Within PET-OMat-S (machine-learned potential), CoCu2Al4 in Cmmm is found to have a Voigt–Reuss–Hill shear modulus of 76.39 GPa, an E_VRH of 189.7 GPa, a ν_VRH of 0.241, a longitudinal wave velocity of the polycrystalline aggregate of 6.678 km/s, a transverse elastic wave velocity in the polycrystal of 3.898 km/s and an elastic Debye temperature θ_D of 535.7 K. Within PBEsol, CdGaAsSe in R3m, rhombohedral is found to have a Voigt–Reuss–Hill shear modulus of 26.85 GPa, an E_VRH of 69.92 GPa, an elastic constant C11 of 96.41 GPa, an elastic constant C12 of 37.40 GPa, an elastic constant C13 of 36.40 GPa and an elastic constant C33 of 118.6 GPa. Within PET-OMat-S+D3(BJ) (machine-learned potential), In2SSeTe in Pm, monoclinic is found to have a Voigt–Reuss–Hill shear modulus of 15.49 GPa, an E_VRH of 40.71 GPa, a ν_VRH of 0.314, a longitudinal wave velocity of the polycrystalline aggregate of 3.224 km/s, a transverse elastic wave velocity in the polycrystal of 1.678 km/s and an elastic Debye temperature θ_D of 183.5 K. LaYMn2CSi2 in Cm, monoclinic was studied in PET-OMat-S (machine-learned potential), where its Voigt–Reuss–Hill shear modulus equals 59.13 GPa, its E_VRH equals 147.7 GPa, its ν_VRH equals 0.249, its longitudinal wave velocity of the polycrystalline aggregate equals 5.582 km/s, its transverse elastic wave velocity in the polycrystal equals 3.228 km/s and its elastic Debye temperature θ_D equals 415.2 K. Within PET-OMat-S (machine-learned potential), In7P2As3Sb2 in R3m, rhombohedral is found to have a Voigt–Reuss–Hill shear modulus of 22.42 GPa, an E_VRH of 57.72 GPa, an elastic constant C11 of 78.51 GPa, an elastic constant C12 of 30.05 GPa, an elastic constant C13 of 25.54 GPa and an elastic constant C33 of 88.04 GPa. Within BEEF-vdW, HgCd5S4Te2 in P3m1 is found to have a Voigt–Reuss–Hill shear modulus of 13.18 GPa, an E_VRH of 35.73 GPa, an elastic constant C11 of 59.29 GPa, an elastic constant C12 of 34.23 GPa, an elastic constant C13 of 28.95 GPa and an elastic constant C33 of 67.94 GPa. TaCoRh6 intermetallic in P4/mmm, tetragonal was studied in SevenNet-l3i5 (machine-learned potential), where its Voigt–Reuss–Hill shear modulus equals 79.26 GPa, its E_VRH equals 214.2 GPa, its elastic constant C11 equals 379.2 GPa, its elastic constant C12 equals 132.4 GPa, its elastic constant C13 equals 205.2 GPa and its elastic constant C33 equals 318.3 GPa. Cd4MnSe4Te in I-4, tetragonal was studied in HSE06, where its Voigt–Reuss–Hill shear modulus equals 15.90 GPa, its E_VRH equals 42.94 GPa, its elastic constant C11 equals 65.38 GPa, its elastic constant C12 equals 36.87 GPa, its elastic constant C13 equals 41.58 GPa and its elastic constant C33 equals 60.30 GPa. PdNiAu6 intermetallic in I4/mmm, tetragonal was studied in EAM (force field), where its Voigt–Reuss–Hill shear modulus equals 33.76 GPa, its E_VRH equals 94.95 GPa, its elastic constant C11 equals 195.2 GPa, its elastic constant C12 equals 156.4 GPa, its elastic constant C13 equals 156.4 GPa and its elastic constant C33 equals 188.6 GPa. K5AgO2Se in P4/mmm (on the lattice of K5AgO2Po) was studied in r2SCAN, where its Voigt–Reuss–Hill shear modulus equals 10.59 GPa, its E_VRH equals 26.67 GPa, its elastic constant C11 equals 35.00 GPa, its elastic constant C12 equals 4.93 GPa and its elastic constant C13 equals 10.59 GPa. Within PET-OMAD-S (machine-learned potential), magnesium cadmium zinc telluride (Mg3Cd2ZnTe6) in P-4m2, tetragonal is found to have a Voigt–Reuss–Hill shear modulus of 12.92 GPa, an E_VRH of 34.85 GPa, an elastic constant C11 of 59.91 GPa, an elastic constant C12 of 21.98 GPa, an elastic constant C13 of 32.91 GPa and an elastic constant C33 of 50.04 GPa. Within PET-MAD-S 1.6 (machine-learned potential), ZrPd2Ga in P63/mmc is found to have a Voigt–Reuss–Hill shear modulus of 51.08 GPa, an E_VRH of 137.7 GPa, an elastic constant C11 of 230.6 GPa, an elastic constant C12 of 132.6 GPa, an elastic constant C13 of 93.50 GPa and an elastic constant C33 of 254.4 GPa. Within PET-OMAD-S (machine-learned potential), Ti5Ru3 intermetallic in P4/mmm, tetragonal is found to have a Voigt–Reuss–Hill shear modulus of 86.08 GPa, an E_VRH of 220.3 GPa, an elastic constant C11 of 334.0 GPa, an elastic constant C12 of 83.74 GPa, an elastic constant C13 of 98.15 GPa and an elastic constant C33 of 276.9 GPa. In3SiN in Cmcm, orthorhombic was studied in MACE-MPA-0 (machine-learned potential), where its Voigt–Reuss–Hill shear modulus equals 11.45 GPa, its E_VRH equals 32.22 GPa, its ν_VRH equals 0.407, its longitudinal wave velocity of the polycrystalline aggregate equals 3.312 km/s, its transverse elastic wave velocity in the polycrystal equals 1.308 km/s and its elastic Debye temperature θ_D equals 164.9 K. Within PET-OMat-S (machine-learned potential), IrRhPt4Al8 intermetallic in P2/m, monoclinic is found to have a Voigt–Reuss–Hill shear modulus of 85.63 GPa, an E_VRH of 218.6 GPa, a ν_VRH of 0.276, a longitudinal wave velocity of the polycrystalline aggregate of 5.286 km/s, a transverse elastic wave velocity in the polycrystal of 2.938 km/s and an elastic Debye temperature θ_D of 391.2 K. Within PBEsol, SrAsP2 in P-1, triclinic (on the lattice of BaAsP2) is found to have a Voigt–Reuss–Hill shear modulus of 19.11 GPa, an E_VRH of 47.64 GPa, a ν_VRH of 0.246, a longitudinal wave velocity of the polycrystalline aggregate of 3.889 km/s and a transverse elastic wave velocity in the polycrystal of 2.256 km/s. Within PET-OMat-S+D3(BJ) (machine-learned potential), HgGa2SSe3 in P1, triclinic is found to have a Voigt–Reuss–Hill shear modulus of 20.87 GPa, an E_VRH of 53.02 GPa, a ν_VRH of 0.270, a longitudinal wave velocity of the polycrystalline aggregate of 3.375 km/s, a transverse elastic wave velocity in the polycrystal of 1.894 km/s and an elastic Debye temperature θ_D of 215.1 K. AgCu2GaTe4 in I-42m was studied in SevenNet-0 (machine-learned potential), where its Voigt–Reuss–Hill shear modulus equals 7.11 GPa, its E_VRH equals 20.30 GPa, its elastic constant C11 equals 55.76 GPa, its elastic constant C12 equals 48.06 GPa, its elastic constant C13 equals 43.35 GPa and its elastic constant C33 equals 45.97 GPa. lead magnesium sulfide (Pb3MgS4) in P4/mmm, tetragonal was studied in PET-MAD-S 1.6 (machine-learned potential), where its Voigt–Reuss–Hill shear modulus equals 26.66 GPa, its E_VRH equals 69.21 GPa, its elastic constant C11 equals 93.40 GPa, its elastic constant C12 equals 56.11 GPa, its elastic constant C13 equals 22.58 GPa and its elastic constant C33 equals 124.1 GPa. Within PET-OMat-S (machine-learned potential), Cd4Pd6SnPb intermetallic in C2/m, monoclinic is found to have a Voigt–Reuss–Hill shear modulus of 22.39 GPa, an E_VRH of 62.53 GPa, a ν_VRH of 0.396, a longitudinal wave velocity of the polycrystalline aggregate of 3.486 km/s, a transverse elastic wave velocity in the polycrystal of 1.445 km/s and an elastic Debye temperature θ_D of 184.9 K. Within EAM (force field), TaTiW2 intermetallic in Pm-3m, cubic is found to have a Voigt–Reuss–Hill shear modulus of 99.99 GPa, an E_VRH of 260.1 GPa, an ω_max(Γ) of the simulation cell of 266.7 cm⁻¹, an E − E(Fm-3m ordering) of -25.01 meV/atom, a ν_VRH of 0.300 and a longitudinal wave velocity of the polycrystalline aggregate of 4.864 km/s. Within MACE-MPA-0 (machine-learned potential), cadmium metatantalate in P42/mnm, tetragonal is found to have a Voigt–Reuss–Hill shear modulus of 71.87 GPa, an E_VRH of 190.3 GPa, an elastic constant C11 of 236.9 GPa, an elastic constant C12 of 148.2 GPa, an elastic constant C13 of 130.8 GPa and an elastic constant C33 of 341.4 GPa. Ag2InGaS4 in I-42m was studied in MACE-MPA-0 (machine-learned potential), where its Voigt–Reuss–Hill shear modulus equals 18.26 GPa, its E_VRH equals 49.31 GPa, its elastic constant C11 equals 66.46 GPa, its elastic constant C12 equals 48.99 GPa, its elastic constant C13 equals 47.04 GPa and its elastic constant C33 equals 76.20 GPa. Zr3Ti2VNi2 intermetallic in C2, monoclinic was studied in PET-OMat-S (machine-learned potential), where its Voigt–Reuss–Hill shear modulus equals 34.20 GPa, its E_VRH equals 93.16 GPa, its ν_VRH equals 0.362, its longitudinal wave velocity of the polycrystalline aggregate equals 4.895 km/s, its transverse elastic wave velocity in the polycrystal equals 2.276 km/s and its elastic Debye temperature θ_D equals 297.3 K.